Calculated properties

Q: What does HSE06 hybrid DFT give for a pair made of chlorine incorporated on the oxygen sublattice and chlorine incorporated on the oxygen sublattice (Cl_O–Cl_O) in α-alumina (charge +1, spin 1/2, about C1 symmetry, nucleus: Cl with 3 Al at 2.13 to 2.31 Å, part of the defect, 2.79 Å from the atom with the most spin) (remark: this charge is never the stable one; the isotropic part lacks core polarization; in a test radical the isotropic part was over 25% off the all-electron value)?
A: The Fermi contact term for ³⁵Cl is 2.05 MHz and the b(³⁵Cl) (with A∥ = a + 2b) is 0.15 MHz.